First-principles data

Task: estimate the PET-OMAD-S (machine-learned potential) result for orthorhombic TiGeO<sub>4</sub> (space group Cmmm, No. 65) (under biaxial strain of -0.5% in the (010) plane).
Answer: energy difference ΔE with respect to the unstrained lattice 1.055 meV per atom and direction-averaged in-plane stress σ<sub>ip</sub> (positive for tension) -3.357 GPa